{"compound": "HfZrW2N4O4", "space_group": "P1, triclinic", "method": "HSE06@PBE", "calculated band gap [eV]": 1.98}
{"compound": "TaSiAs", "space_group": "P4/nmm, tetragonal", "system": "neutral Ta vacancy defect (VTa), 24-atom cell, μi = μi(pure element)", "method": "PET-OMat-S (machine-learned potential)", "defect formation energy [eV]": 3.73}
{"compound": "α-quartz GeO2(0001)", "space_group": "P3121, trigonal", "system": "13.4 Å thick", "method": "DFT (PBE)", "surface energy [J/m2]": 0.48}
{"compound": "TlBiSeTe(11-20)", "space_group": "R3m, rhombohedral", "system": "4.4 Å thick", "method": "PBE0@PBE", "electron affinity [eV]": 2.98}
{"compound": "Mo2S3Te", "system": "sheet", "method": "DFT (PBEsol)", "ionization energy [eV]": 5.31}
{"compound": "thortveitite-type In2Ge2O7", "method": "hybrid DFT (HSE06)", "calculated band gap [eV]": 3.47, "experimental value": "band gap = 4.43 eV"}
{"compound": "Ga2AsSb", "space_group": "P3m1", "system": "neutral As interstitial, 36-atom cell", "method": "DFT (r2SCAN)", "remark": "doubtful: the moment doesn't fit the electron count, so bands are partly filled on this k-mesh", "net spin moment of the cell [μB]": 0.542, "largest spin moment on one atom [μB]": 0.093}
{"compound": "CdSe(110)", "space_group": "Fm-3m, cubic", "system": "8.0 Å thick", "method": "DFT (PBEsol)", "density of states within about 0.2 eV of the Fermi level [states/eV per atom]": 0.075}
{"compound": "Ta3NbAs4P4", "space_group": "Cm", "method": "DFT (PBEsol)", "density of states within about 0.4 eV of the Fermi level [states/eV per atom]": 0.127, "energy of mixing from NbAsP and TaAsP in the Cm structure [meV/atom]": 3.682}
{"compound": "Y2AlSi2(100)", "space_group": "Immm, orthorhombic", "system": "6.1 Å thick", "method": "DFT (r2SCAN)", "density of states within about 0.2 eV of the Fermi level [states/eV per atom]": 0.648}
{"compound": "β-NaS(11-20)", "space_group": "P63/mmc, hexagonal", "system": "6.8 Å thick", "method": "DFT-LDA", "ionization energy [eV]": 4.03}
{"compound": "Ga5Al3N8", "space_group": "Cm, monoclinic", "system": "Ga-site Cd (CdGa) (site 3 of 4), 1-in-10 replacement", "method": "PBE+D3", "calculated widest gap near the Fermi level [eV]": 2.237, "calculated gap between filled and empty levels [eV]": 0.000}
{"compound": "LaCuAl3(100)", "space_group": "I4mm, tetragonal", "system": "6.5 Å thick", "method": "PET-OMat-S (machine-learned potential)", "surface energy [J/m2]": 1.19}
{"compound": "SnSiO4", "space_group": "P-421m, tetragonal", "system": "O-site N (NO) (4-fold site), dopant: N, 12.5%", "method": "PBE+D3", "net spin moment of the cell [μB]": 0.999, "largest spin moment on one atom [μB]": 0.256}
{"compound": "Ag3Ge(11-20)", "space_group": "P-6m2, hexagonal", "system": "8.6 Å thick", "method": "DFT-LDA", "remark": "doubtful", "density of states within about 0.2 eV of the Fermi level [states/eV per atom]": 0.346}
{"compound": "AuCuAl4", "space_group": "Cccm, orthorhombic", "method": "DFT (PBEsol)", "lattice constant a [Å]": 5.034, "lattice constant b [Å]": 8.746, "lattice constant c [Å]": 8.628}
{"compound": "Al8As7Bi", "space_group": "Pmm2, orthorhombic", "system": "Al-site Ga (GaAl) (site 4 of 6), 1-in-16 replacement", "method": "DFT (PBEsol)", "lattice constant a [Å]": 4.076, "lattice constant b [Å]": 8.158, "lattice constant c [Å]": 11.50, "mean distance from the doped site to its 4 nearest neighbours [Å]": 2.490, "change in volume per atom [%]": -0.040}
{"compound": "SiO2", "space_group": "P212121, orthorhombic", "method": "HSE06@PBE", "calculated widest gap near the Fermi level [eV]": 7.410, "calculated gap between filled and empty levels [eV]": 7.410, "experimental value": "SiO2 (phase not stated): band gap = 9.0 eV (indirect)"}
{"compound": "RbBa2PCl2", "space_group": "P-6m2", "system": "(11-20) surface, 4.5 Å film", "method": "PBE0@PBE", "electron affinity [eV]": 1.37}
{"compound": "Ti2Sn3S5Se5", "space_group": "P3m1", "method": "PBE+D3(BJ)", "energy of formation [eV/atom]": -0.73}
{"compound": "Na2ZnGeO4(010)", "space_group": "C2/m, monoclinic", "system": "7.6 Å thick", "method": "DFT (PBE)", "surface energy [J/m2]": 0.76}
{"compound": "In2SSe2", "space_group": "Cm", "method": "PBE+D3(BJ)", "energy of formation [eV/atom]": -0.55}
{"compound": "BaSiN2(001)", "space_group": "Cmce, orthorhombic", "system": "7.7 Å thick", "method": "DFT (PBE)", "mean distance to the nearest neighbour [Å]": 1.956, "distance between the film's outermost nuclei [Å]": 6.464, "shortest distance between two atoms [Å]": 1.658}
{"compound": "MgCuSn(110)", "space_group": "F-43m, cubic", "system": "4.4 Å thick", "method": "DFT (PBE)", "remark": "doubtful", "density of states within about 0.2 eV of the Fermi level [states/eV per atom]": 0.550}